r²SCAN gives Tl2TiFCl4 (space group P4/mmm) an E_f of -1.9 eV atom⁻¹. r²SCAN gives Au3BiO6 (space group Cmmm) a cell length a of 7.201 Å, a unit-cell parameter b of 10.48 Å, a lattice parameter c of 3.680 Å, a density of 10.71 g/cm3 and a nearest-neighbor distance averaged over all atoms of 2.069 Å. SevenNet-l3i5 (machine-learned potential) predicts that CoNiAg2 (space group P-6m2) (remark: without LO-TO splitting) has an ω_max(Γ) of 235 1/cm. LDA predicts that LaCuSe3 (space group R-3c) has a volume per atom of 21 Å³/atom. PET-OMat-S (machine-learned potential) predicts that K2CdGeSe3S (space group Cmm2) has a Hill-averaged shear modulus GH of 9.95 GPa, a Young's modulus (Voigt–Reuss–Hill average) of 25.64 GPa, a maximum zone-centre vibrational frequency of the computational cell of 345.2 1/cm, an energy difference ΔE with respect to the Cm ordered configuration of 0.407 meV per atom, a ν_VRH of 0.289 and a polycrystalline longitudinal sound velocity of 2.931 km/s. LDA gives Ni5PdGe3 (space group Amm2) (remark: doubtful: it includes the strain energy of another functional's geometry) an E_f of -0.3 eV atom⁻¹. LDA gives Co2LiSi (space group Fm-3m) (on the lattice of Co2FeSi) a bulk elastic modulus of 145 GPa. PBEsol gives MgScNO (space group Pbcm) (at 1.5 GPa) a volume per atom of 12 Å³/atom.